First-principles data

With LDA, we obtain for SnZn3O4 (space group Cm) (remark: doubtful) a directionally averaged hole effective mass (harmonic mean) of 1.659 m_e. Calculations on SrAl2HfO6 (space group P4/mmm) with GGA-PBE yield a directionally averaged hole effective mass (harmonic mean) of 0.844 m_e, a Hill shear modulus of 131.3 GPa, an E_VRH of 321.4 GPa, a second-order elastic constant C11 of 345.8 GPa and a second-order elastic constant C12 of 139.8 GPa. With GGA-PBE, we obtain for LaTaO4 (space group P2/c) a directionally averaged hole effective mass (harmonic mean) of 1.892 m_e. Calculations on β-Y2Si2O7 with GGA-PBE (remark: doubtful) yield a directionally averaged hole effective mass (harmonic mean) of 2.587 m_e. Calculations on ordered InGa0.5Al0.5O3 (space group Cm) with r²SCAN (remark: doubtful) yield a directionally averaged hole effective mass (harmonic mean) of 3.476 m_e. With r²SCAN, we obtain for ordered Ga0.4Al0.6N (space group I-4m2) (at 6 GPa) a directionally averaged hole effective mass (harmonic mean) of 0.686 m_e. Calculations on NbAsO5 (space group P4/nmm) (uniaxial ε_[110] = +2%, ε⊥ = 0) with GGA-PBE (remark: doubtful) yield a directionally averaged hole effective mass (harmonic mean) of 2.109 m_e. With GGA-PBE, we obtain for ordered Mg0.25Cd0.25Zn0.5Te (space group Cm) (biaxially strained by +2.25% in the (001) plane) a directionally averaged hole effective mass (harmonic mean) of 0.214 m_e, an E_strain of 5.422 meV per atom and a mean biaxial stress (tension positive) of 1.229 GPa. Calculations on a sheet of KBiCl4 with r²SCAN yield a directionally averaged hole effective mass (harmonic mean) of 4.702 m_e. With GGA-PBE, we obtain for Ca2TiSiO6 (space group Fm-3m) (+4.5% biaxial strain in the (001) plane) a directionally averaged hole effective mass (harmonic mean) of 1.139 m_e. With r²SCAN, we obtain for HfZr2TiO8 (space group P-4m2) (remark: doubtful) a directionally averaged hole effective mass (harmonic mean) of 1.562 m_e. With GGA-PBE, we obtain for La4Zr3O12 (space group R-3) a directionally averaged hole effective mass (harmonic mean) of 1.184 m_e. Calculations on an ultrathin sheet of Bi2Te2Se with GGA-PBEsol yield a directionally averaged hole effective mass (harmonic mean) of 0.321 m_e. Calculations on Cd5SSe4 (space group R3m) (+3% biaxial strain in the (001) plane, other dimensions held) with GGA-PBE yield a directionally averaged hole effective mass (harmonic mean) of 0.169 m_e. With revPBE+D3(BJ), we obtain for monoclinic Na2CO3 (+3.6% biaxial strain in (100), no Poisson relaxation) (remark: doubtful) a directionally averaged hole effective mass (harmonic mean) of 3.106 m_e. Calculations on In6AlP5As2 (space group R3m) (-1.5% biaxial strain in the (0001) plane) with LAK yield a directionally averaged hole effective mass (harmonic mean) of 0.267 m_e. Calculations on GeSi2N4 (space group P21/m) (biaxially strained by -1% in the (010) plane) with GFN1-xTB (tight binding) yield a directionally averaged hole effective mass (harmonic mean) of 2.027 m_e, an E_strain of 2.646 meV per atom and a mean biaxial stress (tension positive) of -3.626 GPa. With GGA-PBEsol, we obtain for BiGaO3 (space group R3c) (biaxially strained by -1.5% in the (0001) plane) a directionally averaged hole effective mass (harmonic mean) of 1.536 m_e, an E_strain of 6.389 meV per atom and a mean biaxial stress (tension positive) of -5.430 GPa. With GGA-PBEsol, we obtain for ordered In0.5Ga0.5N (space group Cm) (-1.5% [001] uniaxial strain) a directionally averaged hole effective mass (harmonic mean) of 0.183 m_e, an E_strain of 1.961 meV per atom and an axial stress under uniaxial loading (tensile positive) of -3.038 GPa. Calculations on B2NP (space group Cm) (biaxially strained by +0.75% in the (001) plane) with GFN1-xTB (tight binding) yield a directionally averaged hole effective mass (harmonic mean) of 0.469 m_e, an E_strain of 1.551 meV per atom and a mean biaxial stress (tension positive) of 3.680 GPa. With GGA-PBEsol, we obtain for Ca2F3Cl (space group R3m) (remark: doubtful) a directionally averaged hole effective mass (harmonic mean) of 1.866 m_e. Calculations on MgZnSiO4 (space group Imma) with GGA-PBEsol yield a directionally averaged hole effective mass (harmonic mean) of 1.119 m_e. With r²SCAN, we obtain for MgLaLuO4 (space group I4mm) (at 6 GPa) (remark: doubtful) a directionally averaged hole effective mass (harmonic mean) of 2.252 m_e. With GGA-PBEsol, we obtain for ordered Hf0.25Zr0.75O2 (space group P-4m2) (remark: doubtful) a directionally averaged hole effective mass (harmonic mean) of 1.647 m_e.